Computed values

InSi2P [Pca21] by r2SCAN+rVV10 -> bulk modulus 81 GPa
KMgBr3 (potassium magnesium bromide) [No. 148] by r2SCAN+rVV10 -> bulk modulus 24 GPa
Ta9MnFe10Sb10 (tantalum manganese iron antimonide) [No. 25] by r2SCAN -> bulk modulus 167 GPa
AgZn2Al intermetallic [No. 166] by PBEsol -> bulk modulus 97 GPa
GaSnSbO6 [P42nm] by r2SCAN -> bulk modulus 213 GPa
Pt2TiO6 (platinum titanium oxide) [No. 60] by r2SCAN+U -> bulk modulus 240 GPa
LiNi4O8 [C2/m] by r2SCAN+U -> bulk modulus 74 GPa
ordered Mg0.5Cd0.5GeAs2 [No. 82] by r2SCAN+rVV10 -> bulk modulus 63 GPa
B4O3N2 [No. 11] by r2SCAN+rVV10 -> bulk modulus 96 GPa
Tl3TaS2 (thallium tantalum sulfide) [No. 187] by r2SCAN+rVV10 -> bulk modulus 53 GPa
Ti5Fe7Sb4 (titanium iron antimonide) [No. 215] by r2SCAN -> bulk modulus 139 GPa
GeSi2O6 [No. 145] by r2SCAN -> bulk modulus 42 GPa
Na2TaWO6 (sodium tantalum tungsten oxide) [No. 148] by r2SCAN -> bulk modulus 147 GPa
BeScAlO4 (beryllium scandium aluminum oxide) [No. 62], no spin by r2SCAN+U -> bulk modulus 210 GPa
ZnB4N4 [No. 164] by r2SCAN+rVV10 -> bulk modulus 124 GPa
OsSi2S2 [P21/c] by r2SCAN -> bulk modulus 152 GPa
Tl2SiTe3 [No. 14] by r2SCAN+rVV10 -> bulk modulus 23 GPa
RbLi2I2Br [Imm2] by r2SCAN+rVV10 -> bulk modulus 15 GPa
Dy4VMn3B16 [Pm] by r2SCAN -> bulk modulus 198 GPa
CaAl3NOF12 [No. 160] by r2SCAN+rVV10 -> bulk modulus 47 GPa
Sc4SbSeBr4 [No. 156] by r2SCAN -> bulk modulus 20 GPa
Mg3ZnSb8 [C222] by r2SCAN+rVV10 -> bulk modulus 36 GPa
SOF2 [Cm] by r2SCAN+rVV10 -> bulk modulus 10 GPa
Na4ZnP2 (sodium zinc phosphide) [No. 166] by r2SCAN+rVV10 -> bulk modulus 27 GPa